First-principles data

## SiO2(101) (α-cristobalite, 4.9 single silanols/nm²), reaction Y-O-H* + AlMe3 → Y-O-AlMe2* + CH4 (next cycle's ligand exchange; following O-H* + YCp3 → O-Y(C5H5)2* + CpH and then O-Y(C5H5)2* + H2O → O-Y(C5H5)(OH)* + CpH and then O-Y(C5H5)(OH)* + H2O → O-Y(OH)2* + CpH; the grafted Y is bonded to three O and one OH of the surface), 1.63 nm² cell
rev-vdW-DF2//r²SCAN+rVV10 results
remark: not checked against measurements; a surface group had already gained or lost an atom, unlike in the equation; the starting fragment isn't quite the equation's
adsorption energy before reaction (negative if bound): -1.83 eV
reaction energy (from the separated reactants to the separated products): -2.32 eV
reaction energy (from the separated reactants to the adsorbed products, before desorption): -2.39 eV
desorption energy of the gaseous product: 0.07 eV

## β-Si3N4(0001) surface with 6.0 NH2/nm² and 6.0 NH/nm², reaction Si-N-H* + AlCl3 → Si-N-AlCl2* + HCl (next cycle's ligand exchange; following N-H* + SiCl4 → N-SiCl3* + HCl and then N-SiCl3* + NH3 → N-SiCl2(NH2)* + HCl and then N-SiCl2(NH2)* + NH3 → N-SiCl(NH2)2* + HCl and then N-SiCl(NH2)2* + NH3 → N-Si(NH2)3* + HCl; the grafted Si is bonded to one NH of the surface), 1.50 nm² cell
rev-vdW-DF2//r²SCAN+rVV10 results
remark: not checked against measurements
adsorption energy before reaction (negative if bound): -2.31 eV
reaction energy (from the separated reactants to the separated products): -1.21 eV
reaction energy (from the separated reactants to the adsorbed products, before desorption): -1.58 eV
desorption energy of the gaseous product: 0.37 eV

## clean GaAs(110), strained by +3.0% in its plane, reaction Ga(CH3)3(g) → Ga(CH3)2* + CH3* (dissociative adsorption; Ga(CH3)2 goes to the As atom and CH3 to the Ga atom) at two bonded surface atoms (bare Ga and bare As), 1.44 nm² cell
HSE06-D3(BJ)//r²SCAN+rVV10 results
remark: not checked against measurements
adsorption energy before reaction (negative if bound): -1.11 eV
reaction energy (from the separated reactants to the product): -1.67 eV

## non-crystalline Si2N2O with functional groups at areal densities of 1.7 nm⁻² (NH2), 3.4 nm⁻² (OH) and 3.4 nm⁻² (NH), etch step (*NH)2(*O)Si(OH) + H2O(g) → (*NH)(*O)Si(OH)2 + *NH2 (H2O breaking the Si-N back bond, with a neighbouring group of the surface as the proton's relay), at the Si that starts bonded to O at 1.62, O at 1.66, N at 1.70 and N at 1.73 Å, whose 1.73 Å bond breaks, 1.18 nm² cell
RPBE//r²SCAN+rVV10 results
remark: not checked against measurements; one patch of a glass that a learned potential made; one site of one small amorphous model; the surface is metastable, as it has a lower form
adsorption energy before reaction (negative if bound): -0.28 eV
reaction energy (from the separated reactants to the product, at the best site found): -0.27 eV

## bare Si0.5Ge0.5(100), with buckled dimers (p(2×2)), etch step CH3Cl(g) → CH3 (on 1 Ge) + Cl (on 1 Si) (CH3Cl breaking its C-Cl bond), 1.22 nm² cell
HSE06-D3(BJ)//r²SCAN+rVV10 results
remark: not checked against measurements; one random arrangement of the alloy
adsorption energy before reaction (negative if bound): -0.66 eV
reaction energy (from the separated reactants to the product): -2.78 eV

## Cl-passivated Ge(001)-(2×1), reaction P(SiH3)3(g) + Cl* → P(SiH3)2* + SiH3Cl(g) (exchange with a surface group; the two bonds swap partners) at a surface Sn atom next to Ge, 2.56 nm² cell
ωB97M-V//r²SCAN+rVV10 with a CCSD(T) cluster correction results
remark: not checked against measurements
adsorption energy before reaction (negative if bound): -0.67 eV
reaction energy (from the separated reactants to the separated products): -0.69 eV
reaction energy (from the separated reactants to the adsorbed products, before desorption): -0.92 eV
desorption energy of the gaseous product: 0.23 eV

## 3C-SiC(001)-2×1 with H on all other surface sites, reaction SiCl4(g) → SiCl3* + Cl* (dissociative adsorption) at the two atoms of one dimer (bare Si and bare Si), 1.52 nm² cell
r²SCAN+rVV10 results
remark: not checked against measurements
adsorption energy before reaction (negative if bound): -0.42 eV
reaction energy (from the separated reactants to the product): -2.87 eV

## hydroxylated wz-ZnO(0001) with 5.6 bridging OH per nm², reaction OH* + H2S → SH* + H2O (surface group's replacement), 1.08 nm² cell
ωB97M-V//r²SCAN+rVV10 results
remark: not checked against measurements; the polar slab has an unscreened field
adsorption energy before reaction (negative if bound): -0.41 eV
reaction energy (from the separated reactants to the separated products, at the best site found): -0.64 eV

## chlorinated (110) face of rutile-phase TiO2 carrying 2.6 terminally bound and 2.6 bridge-bonded chlorine atoms per nm², etch step *TiCl + HF(g) → *TiCl-F + H (on 1 O) (HF splitting its H-F bond), 1.15 nm² cell
HSE06-D3(BJ)//r²SCAN+rVV10 results
remark: not checked against measurements; includes the strain of a crowded layer; sensitive to the slab's thickness
adsorption energy before reaction (negative if bound): -0.86 eV

## hydroxylated hexagonal La2O3(0001) surface with 10.0 OH/nm², reaction O-H* + WF6 → O-WF5* + HF (first ligand exchange), 1.20 nm² cell
r²SCAN+rVV10 results
remark: not checked against measurements; a more strongly bound state lies off this path; other bonds change too
adsorption energy before reaction (negative if bound): -3.26 eV

## OH-terminated a-Ta2O5, 4.7 OH/nm², etch step *Ta + *OH + HCl(g) → *Ta-Cl + H2O(g) (HCl turning OH into H2O), 1.27 nm² cell
RPBE//r²SCAN+rVV10 results
remark: not checked against measurements; one patch of a glass that a learned potential made; the surface is metastable, as it has a lower form
adsorption energy before reaction (negative if bound): -0.14 eV
reaction energy (from the separated reactants to the separated products): 0.78 eV
reaction energy (from the separated reactants to the separated products, at the best site found): -0.42 eV
reaction energy (from the separated reactants to the adsorbed products, before desorption): 0.10 eV

## adsorbate-free In0.5Ga0.5As(110), etch step HCl(g) → Cl (on 1 In) + H (on 1 As) (HCl splitting its H-Cl bond, starting over In and As), 1.46 nm² cell
rev-vdW-DF2//r²SCAN+rVV10 results
remark: not checked against measurements; the alloy is an ordered stand-in
adsorption energy before reaction (negative if bound): -0.47 eV
reaction energy (from the separated reactants to the product): -1.01 eV
energy of the same dissociation (from the separated reactants to its lowest product found, which may be bonded otherwise than in the equation): -1.10 eV

## clean (11-20)-oriented AlN surface, reaction C3H8(g) → CH(CH3)2* + H* (dissociative adsorption; CH(CH3)2 goes to the Al atom and H to the N atom) at two bonded surface atoms (bare Al and bare N), 1.07 nm² cell
rev-vdW-DF2//r²SCAN+rVV10 results
remark: not checked against measurements
adsorption energy before reaction (negative if bound): -0.50 eV
reaction energy (from the separated reactants to the product): -0.55 eV

## otherwise clean InAs(001)-β2(2×4) surface, reaction PH3(g) + CH3* → PH2* + CH4(g) (exchange with a surface group; the molecule's H atom bonds to the surface group's C atom, and the rest of the molecule stays on the surface) at a surface In atom at the trench's edge, a neighbouring As bears H, 2.96 nm² cell
rev-vdW-DF2//r²SCAN+rVV10 results
remark: not checked against measurements
adsorption energy before reaction (negative if bound): -0.55 eV
reaction energy (from the separated reactants to the separated products): -0.52 eV
reaction energy (from the separated reactants to the separated products, at the best site found): -0.90 eV
reaction energy (from the separated reactants to the adsorbed products, before desorption): -0.71 eV
desorption energy of the gaseous product: 0.20 eV

## clean germanium (001) surface with a 2×1 reconstruction, reaction B2H6(g) → BH3* + BH3* (dissociative adsorption; the two halves go to neighbouring atoms of two dimers in one row) at whichever two nearby dimer atoms give the lowest path (bare Ge and bare Ge), 2.56 nm² cell
HSE06-D3(BJ)//r²SCAN+rVV10 results
remark: not checked against measurements
adsorption energy before reaction (negative if bound): -0.43 eV
reaction energy (from the separated reactants to the product): -0.09 eV
reaction energy (from the separated reactants to the product, at the best site found): -0.41 eV

## fluorinated α-phase Al2O3(0001) with 15.3 F per square nanometre, ligand transfer F* + Al(CH3)3 → CH3* + AlF(CH3)2, which hands CH3 to a top Al atom (originally bonded to 3 O and 3 F; already with 1 CH3 in place of as many F), 1.37 nm² cell
r²SCAN+rVV10 results
remark: not checked against measurements
adsorption energy before reaction (negative if bound): -0.45 eV
reaction energy (from the separated reactants to the separated products, in the surface's lowest form found): 1.13 eV

## Si(100)-(2×1), with one Cl on each dimer atom, etch step (*Si)SiCl3 + Br(g) → *Si• + SiBrCl3(g) (Br• breaking the last Si-Si back bond; once the site has reacted with 2 Cl2), 1.18 nm² cell
HSE06-D3(BJ)//r²SCAN+rVV10 results
remark: not checked against measurements; includes the strain of a crowded layer; without the halogen atom's spin-orbit coupling
adsorption energy before reaction (negative if bound): -0.25 eV
reaction energy (from the separated reactants to the separated products): -3.57 eV

## amorphous InGaZnO4 with 6.9 OH per nm², reaction O-H* + SiH2Cl2 → O-SiH2Cl* + HCl (first ligand exchange), 1.16 nm² cell
RPBE//r²SCAN+rVV10 results
remark: not checked against measurements; one patch of a glass that a learned potential made
adsorption energy before reaction (negative if bound): 0.27 eV
reaction energy (from the separated reactants to the separated products): -0.17 eV
reaction energy (from the separated reactants to the separated products, at the best site found): -0.05 eV
reaction energy (from the separated reactants to the adsorbed products, before desorption): -0.16 eV
desorption energy of the gaseous product: -0.01 eV

## bare monoclinic HfO2(-111), reaction AlMe2(OiPr) → AlMe(OiPr)* + Me* (dissociative adsorption), 1.31 nm² cell
HSE06-D3(BJ)//r²SCAN+rVV10 results
remark: not checked against measurements
adsorption energy before reaction (negative if bound): -3.58 eV
reaction energy (from the separated reactants to the product): -3.32 eV

## Ga2O3(010) (β phase) with a hydroxylated surface of 5.8 terminal and 5.8 bridging OH per square nanometre, etch step HBr(g) → Br (on 1 Ga) + H (on 1 OH) (HBr splitting its H-Br bond, starting over Ga and O), 1.37 nm² cell
RPBE//r²SCAN+rVV10 results
remark: not checked against measurements
adsorption energy before reaction (negative if bound): 0.23 eV

## GaN(10-10), with one NH2 on each top Ga and one H on each top N, reaction N-H* + Ga(NMe2)3 → N-Ga(NMe2)2* + HNMe2 (first ligand exchange), 0.99 nm² cell
rev-vdW-DF2//r²SCAN+rVV10 results
remark: not checked against measurements
adsorption energy before reaction (negative if bound): -1.07 eV
reaction energy (from the separated reactants to the separated products): 0.58 eV
reaction energy (from the separated reactants to the separated products, at the best site found): -0.99 eV
reaction energy (from the separated reactants to the adsorbed products, before desorption): -0.58 eV
desorption energy of the gaseous product: 1.15 eV

## clean InN(0001)-2×2 with In adatoms, reaction CH4(g) → CH3* + H* (dissociative adsorption; CH3 goes to the In rest atom and H to the In adatom) at an adatom and the nearest rest atom (bare In and bare In), 1.30 nm² cell
HSE06-D3(BJ)//r²SCAN+rVV10 results
remark: not checked against measurements; its electronic state is in doubt; the surface has already gained unpaired spins
adsorption energy before reaction (negative if bound): -0.36 eV

## In0.25Ga0.75N(10-10) surface without adsorbates, reaction Ga(CH3)3(g) → Ga(CH3)2* + CH3* (dissociative adsorption; Ga(CH3)2 goes to the N atom and CH3 to the Ga atom) at two bonded surface atoms (bare Ga and bare N), 1.39 nm² cell
rev-vdW-DF2//r²SCAN+rVV10 results
remark: not checked against measurements; one random arrangement of the alloy
adsorption energy before reaction (negative if bound): -1.51 eV
reaction energy (from the separated reactants to the product): -2.27 eV

## bare bixbyite In2O3(111), etch step CCl4(g) → CCl3 (near the surface, with no covalent bond to it) + Cl (on 2 In), where the CCl3 is held as a cation (CCl4 breaking its C-Cl bond), 1.78 nm² cell
r²SCAN+rVV10 results
remark: not checked against measurements
adsorption energy before reaction (negative if bound): -0.89 eV
reaction energy (from the separated reactants to the product): -0.49 eV

## H-terminated diamond(100)-(2×1) with one H per dimer atom, etch step H2O2(g) → H2O (near the surface, with no covalent bond to it) + O (on a further C and a further H), with the surface's C-H parted (the first reaction of H2O2 near the C-C back bond of (*C)2(*CH)CH), 1.01 nm² cell
rev-vdW-DF2//r²SCAN+rVV10 results
remark: not checked against measurements
adsorption energy before reaction (negative if bound): -0.17 eV
reaction energy (from the separated reactants to the product): -2.97 eV

## clean GaP(001)-2×4 with mixed dimers, reaction CBr4(g) → CBr3* + Br* (dissociative adsorption; CBr3 goes to the P atom and Br to the Ga atom) at the two atoms of one dimer (bare Ga and bare P), 2.36 nm² cell
HSE06-D3(BJ)//r²SCAN+rVV10 results
remark: not checked against measurements
adsorption energy before reaction (negative if bound): -0.85 eV
reaction energy (from the separated reactants to the product): -2.98 eV

## bare monoclinic ZrO2(-111), reaction Ti(NMe2)4 → Ti(NMe2)3* + NMe2* (dissociative adsorption), 1.33 nm² cell
HSE06-D3(BJ)//r²SCAN+rVV10 results
remark: not checked against measurements
adsorption energy before reaction (negative if bound): -3.23 eV
reaction energy (from the separated reactants to the product): -2.53 eV
reaction energy (from the separated reactants to the product, at the best site found): -3.91 eV

## LaF3(0001), ligand transfer F* + SiHCl3 → Cl* + SiHFCl2, which hands Cl to a top La atom (originally bonded to 9 F), 1.33 nm² cell
HSE06-D3(BJ)//r²SCAN+rVV10 results
remark: not checked against measurements; other bonds change too
adsorption energy before reaction (negative if bound): -0.88 eV
reaction energy (from the separated reactants to the separated products): -0.68 eV
reaction energy (from the separated reactants to the adsorbed products, before desorption): -1.23 eV
desorption energy of the gaseous product: 0.55 eV

## θ-phase TaN(0001) with one monolayer of NH occupying the lattice sites of the next N layer, reaction N-H* + InMe3 → N-InMe2* + CH4 (first ligand exchange), 0.89 nm² cell
rev-vdW-DF2//r²SCAN+rVV10 results
remark: not checked against measurements; its electronic state is in doubt
adsorption energy before reaction (negative if bound): -0.49 eV
reaction energy (from the separated reactants to the separated products): -0.98 eV

## (100) facet of δ-ZnCl2, ligand transfer Cl* + Hacac → acac* + HCl, which hands acac to a top Zn atom (originally bonded to 4 Cl), 1.82 nm² cell
ωB97M-V//r²SCAN+rVV10 results
remark: not checked against measurements
adsorption energy before reaction (negative if bound): -0.81 eV
reaction energy (from the separated reactants to the adsorbed products, before desorption): 0.38 eV
reaction energy (from the separated reactants to the separated products, in the surface's lowest form found): 0.23 eV

## ZnF2(110) surface with one added formula unit of ZnF2, ligand transfer F* + TiCl4 → Cl* + TiFCl3, which hands Cl to the added Zn atom (originally bonded to 5 F), 1.65 nm² cell
rev-vdW-DF2//r²SCAN+rVV10 results
remark: not checked against measurements
adsorption energy before reaction (negative if bound): -1.45 eV
reaction energy (from the separated reactants to the adsorbed products, before desorption): -1.16 eV
reaction energy (from the separated reactants to the separated products, in the surface's lowest form found): -0.64 eV

## clean In0.5Ga0.5P(110), reaction Ga(CH3)3(g) → Ga(CH3)2* + CH3* (dissociative adsorption; Ga(CH3)2 goes to the P atom and CH3 to the Ga atom) at two bonded surface atoms (bare Ga and bare P), 1.36 nm² cell
HSE06-D3(BJ)//r²SCAN+rVV10 results
remark: not checked against measurements; one random arrangement of the alloy
adsorption energy before reaction (negative if bound): -1.34 eV